Calculations on an isolated system of one neutral aluminum atom and one neutral silicon atom (lowest electronic state found, head-on collision, by centre-of-mass energy) with scalar-relativistic ωB97M-V (remark: not checked against measurements) yield a r_min(E = 1 eV) of 1.774 Å, a r_min(E = 3 eV) of 1.658 Å, a r_min(E = 10 eV) of 1.435 Å, a r_min(E = 30 eV) of 1.141 Å, a r_min(E = 100 eV) of 0.822 Å and a r_min(E = 300 eV) of 0.600 Å. Calculations on a supported Ru_3 cluster on hydroxylated α-Al2O3(0001) at a bridging-OH density of 15.3 nm⁻² (unreacted with the surface) with PBEsol (remark: the same calculation in r2SCAN+rVV10 missed its lab check) yield an energy of the heaped or upright form less the flat-lying form of -0.36 eV. Calculations on the gas-phase dissociation GeHMe2Cl⁻ → GeHMeCl + CH3⁻ with ωB97M-V//ωB97X-D3(BJ) (remark: not checked against measurements; the ion is at best metastable; a dipole-bound anion wouldn't show in this basis) yield a dissociation energy at 0 K of 3.17 eV. Calculations on a Ga atom (bonded to 4 O at 1.80 to 1.84 Å) in amorphous indium gallium zinc oxide with an atomic ratio of In:Ga:Zn = 1:3:2 (defect-free, quenched sample 1) with r²SCAN with semicore states (remark: such values missed their lab check; a learned potential made the glass) yield a ⁷¹Ga NMR quadrupolar coupling parameter C_Q of 9.1 MHz. Calculations on a surface Ru atom (bonded to 9 Ru, and to Al of the adsorbate; level with the adsorbate-free surface's top heavy atom; one of 3 alike) beside reacted AlMe3 (split into CH3Al (on Ru) and 2 × CH3 (on Ru)) on pristine ruthenium (0001) substrate (coverage 0.99 per nm²) with RPBE ΔSCF on r²SCAN+rVV10 geometries (remark: its lab check passed, but had no case like this; other products may be lower) yield an E_B(Ru 3d5/2) (E_F = 0, calibrated to one experimental line) of 279.61 eV and an E_B(Ru 3d5/2) − E_B(substrate Ru 3d5/2) of -0.39 eV. Calculations on Pd_i migration in TiN [Fm-3m] with PBEsol on r²SCAN geometries (remark: not checked against measurements) yield a 3D migration barrier of 0.53 eV and a formation energy of the highest transition state for Pd migration, referenced to bulk Pd of 10.79 eV. Calculations on the gas-phase dissociative ionization e⁻ + SiMeF3 → SiF3⁺ + CH3 + 2 e⁻ with ωB97M-V//ωB97X-D3(BJ) (remark: not checked against measurements) yield a thermodynamic threshold energy at 0 K of 13.44 eV. With r²SCAN, we obtain for an O atom (neighbours Zn at 1.98 Å (which has 4 O), Zn at 2.00 Å (4 O), In at 2.17 Å (6 O), In at 2.22 Å (5 O); 2.65 Å from the defect) at interstitial H (charge -1; as H on metal; nearest metals In at 1.8 Å, Ga at 2.2 Å, Ga at 2.7 Å, Zn at 3.1 Å and In at 3.1 Å) in amorphous In-Ga-Zn oxide (In:Ga:Zn = 1:2:1) (remark: such values missed their lab check; a learned potential made the glass; usually not the lowest form at this charge) a C_Q (e²qQ/h) of ¹⁷O of 2.70 MHz and a quadrupole asymmetry parameter η of 0.35. Calculations on polar orthorhombic (Pca21) Hf0.5Zr0.5O2 with Y on 6.25% of the cation sites and compensating vacancies on 1.56% of the O sites ((001) film at -2% biaxial strain, one quasi-random Hf15Zr15Y2O63 cell, uniform polarization reversal with oxygen crossing the cation planes, through Pbcm) with r²SCAN+rVV10 (remark: not checked against measurements) yield a ferroelectric switching energy barrier of 141.6 meV per formula unit, an energy of the switched state relative to the initial state, with the dopant sites unchanged of 2.7 meV per formula unit and a P_s = ΔP/2 along the c axis of 65.8 μC cm⁻². Calculations on gaseous dioxane (name: 1,4-dioxane) with r²SCAN-D4//ωB97X-D3(BJ) yield an adiabatic ionization potential of 8.50 eV. With r²SCAN, we obtain for the fcc Rh(111) / about 10 Å of melt-quenched W2C / fcc Rh(111) junction (the lowest in energy of 3 small samples, listed from the bottom up, close-packed rows parallel, the two leads aligned) (remark: a learned potential made the glass) a net Bader charge per unit area of the lower Rh of -4.1 e/nm², a W2C net Bader charge per unit interface area of 7.0 e/nm² and a net Bader charge per unit area of the upper Rh of -2.9 e/nm². Calculations on an O atom (bonded to H and C, and to Si of the surface) of intact adsorbed MeOH on clean NiSi(010) (Pnma setting, b the shortest axis) (coverage 0.89 per nm²) with RPBE ΔSCF on r²SCAN+rVV10 geometries (remark: not checked against measurements; the thin slab distorts; the surface is metastable, as it has a lower form) yield a core-level O 1s binding-energy shift (relative to O bonded to H and C in gaseous MeOH, after adding the adsorbate-free surface's work function) of -0.53 eV. With r²SCAN-D4//PBE0-D3(BJ), we obtain for the gas-phase reaction Si(OH)2 → Si(OH) + OH (remark: not checked against measurements) a BDE at 298 K of 510.4 kJ/mol. Calculations on interstitial H in amorphous InGaZnO4 (cooling rate of 270 × 10¹² K/s) (168-atom sample no. 7) with r²SCAN + transition-state theory (remark: a learned potential made the glass; not checked against measurements) yield a hydrogen/deuterium diffusion coefficient ratio, D_H/D_D, at 100 °C of 1.8, a hydrogen/deuterium diffusion coefficient ratio, D_H/D_D, at 200 °C of 1.6, a hydrogen/deuterium diffusion coefficient ratio, D_H/D_D, at 300 °C of 1.6 and a hydrogen/deuterium diffusion coefficient ratio, D_H/D_D, at 400 °C of 1.5. With RPBE ΔSCF on r²SCAN+rVV10 geometries, we obtain for a Cl atom (bonded to Al and 2 Ru of the surface) of reacted HfCl4 (split into Cl3Hf (on Al and Ru) and Cl (on Al and Ru)) on bare RuAl(110) (coverage 1.00 per nm²) (remark: not checked against measurements; other products may be lower) a Cl 2p3/2 binding energy shift relative to Cl bonded to Hf in gas-phase HfCl4 (work function of the adsorbate-free surface added) of -2.56 eV. With PBE0-D3(BJ)//ωB97X-D3(BJ), we obtain for the gas-phase dissociative ionization e⁻ + AlMe2(NiPr2) → AlMe(NiPr2)⁺ + CH3 + 2 e⁻ (remark: not checked against measurements) a thermodynamic threshold energy at 0 K of 8.91 eV. With LAK on r²SCAN geometries, we obtain for a Ga atom (bonded to 5 O; 3.72 Å from the defect) at interstitial H (charge -1; as H on metal; nearest metals Ga at 1.5 Å, Ga at 2.2 Å, Ga at 2.8 Å, Ga at 3.1 Å and Ga at 3.7 Å) in amorphous In-Ga oxide (In:Ga = 1:2) (remark: such values missed their lab check; a learned potential made the glass; usually not the lowest form at this charge; includes a lasting rearrangement of the glass) a ⁷¹Ga NMR quadrupolar coupling parameter C_Q of -29.5 MHz. With PBE0-D3(BJ)//ωB97X-D3(BJ), we obtain for the gas-phase dissociative electron attachment e⁻ + InHBr → InBr⁻ + H (remark: not checked against measurements) a thermodynamic threshold energy at 0 K of 0.21 eV. Calculations on the gas-phase dissociative electron attachment e⁻ + ZrBr → Zr⁻ + Br with B2GP-PLYP-D3(BJ)//ωB97X-D3(BJ) (remark: not checked against measurements; includes a large, rough spin-orbit shift; a ground state's spin is unsure; an atom's spin-orbit lowering may be too small) yield a thermodynamic threshold energy at 0 K of 3.83 eV. Calculations on the etch step (*N)2SiF2 + H2O(g) → (*N)SiF2(OH) + *NH (H2O breaking the Si-N back bond; once the site has reacted with 1 HF; the site also has a dative bond to *NH2) on (0001) face of beta-Si3N4 carrying 6.0 OH and 6.0 NH groups per square nanometer (1.50 nm² cell) with RPBE//r²SCAN+rVV10 (remark: not checked against measurements; other bonds change too; the surface is metastable, as it has a lower form) yield a reaction energy from separated reactants to product at the most favorable site found of -1.29 eV. With RPBE//rev-vdW-DF2, we obtain for CH3CH2CH2C on the γ-TiAl(110) surface terminated by Al (remark: the same calculation in rev-vdW-DF2 missed its lab check) a ΔE_f [CH4(g)/H2(g) reference] of 3.80 eV. Calculations on Mg-Hf co-doped wurtzite Al0.75Sc0.25N with 2.08% Mg and 2.08% Hf on the cation sites (stress-free, one quasi-random Al34Sc12HfMgN48 cell) with HSE06 (remark: this method missed its lab check) yield a calculated bandgap energy (counting any defect levels) of 4.77 eV. With scalar-relativistic r²SCAN, we obtain for an isolated system of one neutral lithium atom and one neutral ruthenium atom (lowest electronic state found, the interaction energy over the bare nuclei's repulsion) (remark: not checked against measurements) a V(r)/[Z₁Z₂e²/(4πε₀r)] at a separation of 0.1 Å of 0.472, a V(r)/[Z₁Z₂e²/(4πε₀r)] at a separation of 0.125 Å of 0.407, a V(r)/[Z₁Z₂e²/(4πε₀r)] at a separation of 0.15 Å of 0.353, a V(r)/[Z₁Z₂e²/(4πε₀r)] at a separation of 0.2 Å of 0.276, a V(r)/[Z₁Z₂e²/(4πε₀r)] at a separation of 0.25 Å of 0.224 and a V(r)/[Z₁Z₂e²/(4πε₀r)] at a separation of 0.3 Å of 0.183. With HSE06, we obtain for migration of the Ge_Y–Vac_Y pair in cubic Y2O3 (path: the lowest for long-range travel, charge -2) (remark: a rival form or path lies close; not checked against measurements) a ΔV_m (> 0 if the migration barrier rises under compression) of -1.6 Å^3, a dE_m/dε for in-plane biaxial strain, (001) plane (ε > 0 in tension, min. over orientations) of -133 meV/%, a dE_m/dε for in-plane biaxial strain, (001) plane (ε > 0 in tension, max. over orientations) of 133 meV/%, a (∂E_m/∂ε)_min over orientations, uniaxial stress along [110], tension positive of -76 meV/% and a maximum strain derivative of the migration barrier over orientations, uniaxial stress along [110] (tensile strain positive) of 75 meV/%. With r²SCAN on r²SCAN+rVV10 geometries, we obtain for a surface Ta atom (bonded to 3 N; level with the surface's top heavy atom; one of 12 alike) of bare θ-TaN(0001), ending in Ta a ground-state Bader charge of Ta of 0.76 e and a Bader charge of Ta with the core hole (hole charge included) of 0.09 e. Calculations on the step in which adsorbed CH3N(C)CH2 and adsorbed O react to give adsorbed CH3N(C)CH and adsorbed OH on Ni(111) with harmonic transition-state theory on rev-vdW-DF2 (remark: this method missed its lab check on barriers) yield a log10 of the forward rate coefficient in s⁻¹ per surface site at 200 °C, for unit coverages of the reactants of 0.5, a log10 of the forward rate coefficient in s⁻¹ per surface site at 300 °C, for unit coverages of the reactants of 2.8, a log10 of the forward rate coefficient in s⁻¹ per surface site at 400 °C, for unit coverages of the reactants of 4.4 and a log10 of the reverse rate constant in s⁻¹ at 300 °C, per site at unit coverages of 4.4. With harmonic transition-state theory on r²SCAN+rVV10//rev-vdW-DF2, we obtain for the formation of CH3C(CH3)O* and an adsorbed hydrogen atom from CH3CH(CH3)O* on silicon-terminated C49-type TiSi2(021) (Miller indices for a < c < b) (remark: the same calculation in rev-vdW-DF2 missed its lab check on barriers) a log10 of the forward rate constant in s⁻¹ at 200 °C of -3.6, a log10 of the forward rate constant in s⁻¹ at 300 °C of -0.6 and a log10 of the forward rate constant in s⁻¹ at 400 °C of 1.5. With HSE06 on r²SCAN+rVV10 geometries, we obtain for t-Pb0.500Sr0.500TiO3, 180° domain wall, (100) wall plane (one random arrangement of 180 sites) (remark: not checked against measurements) a domain-wall energy of 56 mJ/m². Calculations on a Si atom (bonded to 3 Si at 2.34 to 2.36 Å and 1 Ge at 2.39 Å; 8.7 Å into the Si0.75Ge0.25 from the interface) in a stack of SiO2 on Si0.75Ge0.25(110) strained to Si with r²SCAN ΔSCF on HSE06 geometries (remark: atoms' shifts narrowly missed their lab check; one small model of the interface; the frozen core made Si's shifts 12% too large in test molecules) yield a Si 2p CLS vs. mean BE inside Si0.75Ge0.25 of 0.01 eV. Calculations on gaseous C2F3Br (name: bromotrifluoroethylene) with ωB97M-V//ωB97X-D3(BJ) (remark: not checked against measurements) yield an EA_adiab of 0.63 eV and an anion vertical detachment energy of 3.00 eV. With r²SCAN, we obtain for a Ga atom (bonded to 4 O; 3.64 Å from the defect) at interstitial H (charge +1; as a hydroxyl; nearest metals In at 2.5 Å, In at 2.7 Å, Zn at 2.7 Å, In at 2.9 Å and In at 3.1 Å) in amorphous In-Ga-Zn oxide (In:Ga:Zn = 10:1:1) (remark: such values missed their lab check; a learned potential made the glass; the sign means little, as η is near 1) a ⁷¹Ga NMR quadrupolar coupling parameter C_Q of -13.9 MHz and a quadrupole asymmetry parameter η of 0.96. With HSE06 on r²SCAN geometries, we obtain for a Ga atom (neighbours O at 1.80, 1.83 and 1.90 Å; H at 1.68 Å; nearest metal Zn at 3.16 Å; 1.68 Å from the defect) at an O vacancy holding one H (charge 0; as H on metal; the missing O was bonded to 2 In, 1 Ga and 1 Zn; nearest metals Ga at 2.0 Å, In at 2.1 Å, In at 2.2 Å, Zn at 2.4 Å and In at 3.4 Å) in amorphous indium gallium zinc oxide with an atomic ratio of In:Ga:Zn = 5:1:3 (remark: a learned potential made the glass; this form is never the stable one in HSE06) an atomic s spin population ρ_s in the PAW sphere of 0.006 electrons, a l = 1 projected spin population in the atom's PAW augmentation sphere of 0.014 electrons and an atomic d spin population ρ_d within the PAW radius of 0.004 electrons.